Computed values

PET-OMAD-S (machine-learned potential) gives Cd2HgZnS4 (Amm2) a VRH shear modulus G of 20.00 GPa, a Young's modulus E in the Hill approximation of 54.18 GPa, a Voigt-Reuss-Hill Poisson ratio ν_VRH of 0.355, a polycrystalline longitudinal elastic wave velocity vl of 4.022 km s⁻¹, a polycrystalline shear wave velocity of 1.908 km s⁻¹ and a θD from the mean sound velocity of 223.5 K.

SevenNet-0 (machine-learned potential) gives Hf3Ti3Mo2Ga4 (C2/m) a VRH shear modulus G of 17.57 GPa, a Young's modulus E in the Hill approximation of 50.53 GPa, a frequency of the highest optical mode at Γ in the computed cell of 216.9 cm⁻¹, an enthalpy of mixing ΔH_mix from the Cmmm end members Ti3MoGa2 and Hf3MoGa2 of 19.29 meV/atom, a Voigt-Reuss-Hill Poisson ratio ν_VRH of 0.438 and a polycrystalline longitudinal elastic wave velocity vl of 4.159 km s⁻¹.

PBEsol gives HfThF8 (I-4m2) a VRH shear modulus G of 24.41 GPa, a Young's modulus E in the Hill approximation of 64.66 GPa, a single-crystal elastic constant C11 of 195.6 GPa, a single-crystal elastic constant C12 of 60.05 GPa and a single-crystal elastic constant C13 of 40.60 GPa.

MACE-MPA-0 (machine-learned potential) gives Pb3HfTi2O9 (P4mm) a VRH shear modulus G of 22.09 GPa, a Young's modulus E in the Hill approximation of 59.90 GPa, a single-crystal elastic constant C11 of 181.0 GPa, a single-crystal elastic constant C12 of 83.35 GPa, a single-crystal elastic constant C13 of 59.10 GPa and a single-crystal elastic constant C33 of 49.66 GPa.